Calculated properties

r2SCAN+rVV10 run on botallackite (Cu2O3H3Cl) finished: ΔHf = -0.9 eV/atom [measured: Cu4Cl2(OH)6 (atacamite, Pnma): formation enthalpy = -396.2 kcal/mol]
DFT (r2SCAN) run on BiCaSrF2 in I4mm finished: ΔHf = -2.9 eV/atom
DFT (r2SCAN) run on Pt7YSb2 in I4/mmm finished: ΔHf = -0.6 eV/atom
DFT (r2SCAN) run on Ni6GaTe2 in I4mm finished: ΔHf = -0.2 eV/atom